DFT results

When a single Rh adatom at a B-type step on Rh(111) with Sn in every other edge site is calculated with PBEsol (remark: the adatom is metastable, as it's lower once it enters or rearranges the surface; the added element's arrangement is assumed), the distance to the closest Rh atom at the foot of the step is 2.53 angstrom, the Bader atomic charge at the step foot is -0.10 e and the magnitude of the Hirshfeld spin moment at the step's foot is 0.00 μ_B.